crystal	case	functional	remark	result
gas-phase reaction between TaBr5 and SiCl3 yielding TaBr4 and SiBrCl3 by abstraction	-	collision theory for hard spheres 5 Å across	not checked against measurements; no saddle was found, and the real rate may be far lower	upper limit to log₁₀ k at 100 °C (high-pressure limit, k in cm³ molecule⁻¹ s⁻¹) -9.7; upper limit to log₁₀ k at 200 °C (high-pressure limit, k in cm³ molecule⁻¹ s⁻¹) -9.6; upper limit to log₁₀ k at 300 °C (high-pressure limit, k in cm³ molecule⁻¹ s⁻¹) -9.6; upper limit to log₁₀ k at 400 °C (high-pressure limit, k in cm³ molecule⁻¹ s⁻¹) -9.5
Mo(110)-(2×1) with 0.5 ML of O in threefold hollow sites	O atom (bonded to C; O-C 1.14 Å) of intact adsorbed W(CO)6, coverage 0.89 per nm²	r²SCAN on r²SCAN+rVV10 geometries	at best metastable, as a reacted form is lower	ground-state q_Bader(O) -1.11 e; q_Bader(O) with the core hole (hole charge included) -0.72 e; Bader electron gain ΔN of the adsorbate in response to core ionization (overestimates the transferred charge) 0.83
decomposition of adsorbed SiHI2 to adsorbed SiHI and adsorbed I on silicon-terminated TiSi(210) (indexed with b < c < a)	-	rev-vdW-DF2	the path may not begin at the reactant's pose	length of the breaking Si-I bond in the transition state 3.07 Å; transition-state imaginary-mode wavenumber with immobile slab atoms, sign dropped 91 cm-1; net QTAIM charge on the adsorbate in the transition state -0.71 e; ΔZPE‡ (forward) -0.01 eV
*RuO(C6H6) → *Ru(C6H6) + *O over Ru(0001)	-	RPBE//rev-vdW-DF2	this method puts whole depositions too far uphill	reaction energy for separately adsorbed reactants and products -1.18 eV